We ran DFT-r2SCAN on PtPd4Au4 [I4/mmm, tetragonal] and found that its density ρ is 16.14 g/cm3, its mean NN distance is 2.808 Å, its a is 8.551 Å, its unit cell dimension c is 3.965 Å and its average distance d_avg from Au to the 12 nearest atoms is 2.847 Å.